Calculated properties

formula; case; theory; remark; intrinsic coercive field from max. dE/dP along the path, forward switching [MV/cm]; Ec (intrinsic, max. path slope, backward) [MV/cm]
polar Pca2₁ phase of Hf0.5Zr0.5O2 with 6.25 cat.% Lu and compensating vacancies on 1.56% of O sites; (001) film at -2% biaxial strain, one quasi-random Hf15Zr15Lu2O63 cell, uniform polarization reversal through the tetragonal structure; DFT-PBEsol; "the same calculation in r2SCAN+rVV10 missed its lab check; real films switch at far lower fields"; 10.2; 8.5
polar orthorhombic (Pca21) Hf0.5Zr0.5O2 with La on 3.12% of the cation sites and H on 1.56% of the anion sites; stress-free, one quasi-random Zr16Hf15LaO63H cell, uniform polarization reversal with oxygen crossing the cation planes, through Pbcm; r2SCAN+rVV10; "this method missed its lab check; real films switch at far lower fields"; 15.7; 15.6
wurtzite AlN with Ca on 8.33% of the cation sites and Sn on 8.33% of the cation sites; stress-free, one quasi-random Al40Ca4Sn4N48 cell, uniform polarization reversal through the layered hexagonal structure; DFT (r2SCAN); "the same calculation in r2SCAN+rVV10 missed its lab check; real films switch at far lower fields"; 30.0; 28.6
polar Pca2₁ phase of HfO2 with 6.25 cat.% Nd and compensating vacancies on 1.56% of O sites; (111) film at 0% biaxial strain, one quasi-random Hf30Nd2O63 cell, uniform polarization reversal with the polar and spacer layers swapping roles; DFT (r2SCAN); "the same calculation in r2SCAN+rVV10 missed its lab check; real films switch at far lower fields"; 13.4; 8.6